DFT results

| Compound | Space group | System | Functional | Remark | Result |
|---|---|---|---|---|---|
| InTaO<sub>4</sub> (indium tantalate) | Pnc2, No. 30 | (010) face, O termination above O | r2SCAN | - | E<sub>SS</sub> − E<sub>V</sub> (filled surface states) 0.68 eV; bulk CBM minus lowest unoccupied surface-state energy 0.76 eV; mean tensile surface stress (τ<sub>11</sub> + τ<sub>22</sub>)/2 1.4 N/m |
| Ba<sub>4</sub>SrF<sub>10</sub> | I4/m, No. 87 | (121) face, F termination above 4 F | r2SCAN | - | E<sub>SS</sub> − E<sub>V</sub> (filled surface states) 0.27 eV; mean tensile surface stress (τ<sub>11</sub> + τ<sub>22</sub>)/2 0.8 N/m |
| C<sub>12</sub>H<sub>6</sub>Li<sub>2</sub>O<sub>4</sub> (dilithium naphthalenedicarboxylate) | P2<sub>1</sub>/c, No. 14 | (111) face, O (out of HC<sub>3</sub>O) termination above 2 H, HC<sub>3</sub> (out of HC<sub>3</sub>O) and H | r2SCAN+rVV10 | - | E<sub>SS</sub> − E<sub>V</sub> (filled surface states) 0.20 eV; mean tensile surface stress (τ<sub>11</sub> + τ<sub>22</sub>)/2 -0.1 N/m |
| K2SrP4O12 | I-4 | (100) surface, ending in O over half a plane of O, P, 3 O, P and O | r2SCAN | - | E<sub>SS</sub> − E<sub>V</sub> (filled surface states) 1.50 eV; mean tensile surface stress (τ<sub>11</sub> + τ<sub>22</sub>)/2 -0.7 N/m |
| Al2SiO4F2 | Pnma | (100) surface, ending in half a plane of O2F4 over 2 Al | r2SCAN | - | E<sub>SS</sub> − E<sub>V</sub> (filled surface states) 1.06 eV; bulk CBM minus lowest unoccupied surface-state energy 0.40 eV; mean tensile surface stress (τ<sub>11</sub> + τ<sub>22</sub>)/2 0.0 N/m |
| BaLaMgRuO<sub>6</sub> | I-4, No. 82 | (100) face, a half-occupied layer of O termination above a half-occupied layer of O and BaLaMgRuO<sub>2</sub> | r2SCAN | - | E<sub>SS</sub> − E<sub>V</sub> (filled surface states) 0.63 eV; mean tensile surface stress (τ<sub>11</sub> + τ<sub>22</sub>)/2 0.2 N/m |
| SrMg<sub>2</sub>P<sub>2</sub> | P-3m1, No. 164 | (10-12) face, P termination above Mg | r2SCAN | - | E<sub>SS</sub> − E<sub>V</sub> (filled surface states) 0.23 eV; mean tensile surface stress (τ<sub>11</sub> + τ<sub>22</sub>)/2 0.1 N/m |
| orthorhombic samarium cobalt oxide | - | (121) face, 4 O termination above O | r2SCAN+U | 4f levels left out | E<sub>SS</sub> − E<sub>V</sub> (filled surface states) 0.58 eV; mean tensile surface stress (τ<sub>11</sub> + τ<sub>22</sub>)/2 1.4 N/m |
| KCr<sub>5</sub>S<sub>8</sub> | C2/m, No. 12 | (91-1) face, CrS<sub>3</sub> (out of KCr<sub>5</sub>S<sub>8</sub>) termination above KCr<sub>4</sub>S<sub>5</sub> (out of KCr<sub>5</sub>S<sub>8</sub>) and KCr<sub>5</sub>S<sub>8</sub> | r2SCAN | - | E<sub>SS</sub> − E<sub>V</sub> (filled surface states) 0.12 eV; bulk CBM minus lowest unoccupied surface-state energy 0.29 eV; mean tensile surface stress (τ<sub>11</sub> + τ<sub>22</sub>)/2 0.4 N/m |
| Cu<sub>2</sub>HgO<sub>4</sub> | I4<sub>1</sub>/amd, No. 141 | (001) face, a half-occupied layer of Hg termination above 2 O | r2SCAN | - | E<sub>SS</sub> − E<sub>V</sub> (filled surface states) 0.19 eV; bulk CBM minus lowest unoccupied surface-state energy 0.21 eV; mean tensile surface stress (τ<sub>11</sub> + τ<sub>22</sub>)/2 -0.3 N/m |
| Cu<sub>9</sub>O<sub>2</sub>(PO<sub>4</sub>)<sub>4</sub>(OH)<sub>2</sub> | P-1, No. 2 | (01-1) face, O termination above Cu | r2SCAN | - | E<sub>SS</sub> − E<sub>V</sub> (filled surface states) 0.10 eV; bulk CBM minus lowest unoccupied surface-state energy 0.65 eV; mean tensile surface stress (τ<sub>11</sub> + τ<sub>22</sub>)/2 1.1 N/m |
| Y2Mn2O7 | Fd-3m | (211) surface, ending in half a plane of YMn over 2 O | r2SCAN+U | - | E<sub>SS</sub> − E<sub>V</sub> (filled surface states) 0.74 eV; bulk CBM minus lowest unoccupied surface-state energy 0.39 eV; mean tensile surface stress (τ<sub>11</sub> + τ<sub>22</sub>)/2 -0.5 N/m |
| Sr<sub>3</sub>Te<sub>2</sub>Se | P-3m1, No. 164 | (10-11) face, a half-occupied layer of Sr termination above Te, Sr and Se | r2SCAN+rVV10 | - | E<sub>SS</sub> − E<sub>V</sub> (filled surface states) 0.13 eV; mean tensile surface stress (τ<sub>11</sub> + τ<sub>22</sub>)/2 0.2 N/m |
| scottyite (BaCu<sub>2</sub>Si<sub>2</sub>O<sub>7</sub>) | - | (001) face, 2 O termination above BaO<sub>2</sub> (out of BaSi<sub>2</sub>O<sub>2</sub>), O, 2 Si (out of BaSi<sub>2</sub>O<sub>2</sub>) and 2 Cu | r2SCAN | - | E<sub>SS</sub> − E<sub>V</sub> (filled surface states) 0.41 eV; bulk CBM minus lowest unoccupied surface-state energy 0.45 eV; mean tensile surface stress (τ<sub>11</sub> + τ<sub>22</sub>)/2 -0.1 N/m |
| parawollastonite (calcium metasilicate) | - | (001) face, O termination above Ca and SiO | r2SCAN | - | E<sub>SS</sub> − E<sub>V</sub> (filled surface states) 0.47 eV; bulk CBM minus lowest unoccupied surface-state energy 0.25 eV; mean tensile surface stress (τ<sub>11</sub> + τ<sub>22</sub>)/2 0.5 N/m |
| RbNaO | P4/nmm, No. 129 | (100) face, a half-occupied layer of RbNaO termination above RbNaO | r2SCAN | - | E<sub>SS</sub> − E<sub>V</sub> (filled surface states) 0.14 eV; bulk CBM minus lowest unoccupied surface-state energy 1.66 eV; mean tensile surface stress (τ<sub>11</sub> + τ<sub>22</sub>)/2 0.7 N/m |